First-principles data

| formula | method | result |
|---|---|---|
| β-Al1.5Ga0.5O3/β-Al0.5Ga1.5O3 grown on β-Al0.5Ga1.5O3(010) | a dielectric-dependent hybrid with spin–orbit coupling | Ec(second layer) - Ec(first layer) -1.01 eV; calculated band gap Eg of the first layer 6.78 eV; calculated band gap Eg of the second layer 5.58 eV |
| GaAs0.625P0.375/GaAs grown on GaAs(001) | HSE06 with spin–orbit coupling | Ec(second layer) - Ec(first layer) -0.199 eV; Ev(first layer) - Ev(second layer) -0.102 eV; calculated band gap Eg of the first layer 1.61 eV; calculated band gap Eg of the second layer 1.30 eV |
| ZnO/Mg0.125Cd0.125Zn0.75O on In0.125Ga0.875N(10−10) | HSE06 with spin–orbit coupling | Ec(second layer) - Ec(first layer) -0.114 eV; calculated band gap Eg of the first layer 2.45 eV; calculated band gap Eg of the second layer 2.41 eV |
| In0.0625Al0.0625Ga0.875Sb/Al0.4375Ga0.5625Sb on GaSb(110) | HSE06 with spin–orbit coupling | Ec(second layer) - Ec(first layer) 0.330 eV; Ev(first layer) - Ev(second layer) 0.185 eV; calculated band gap Eg of the first layer 0.593 eV; calculated band gap Eg of the second layer 1.11 eV |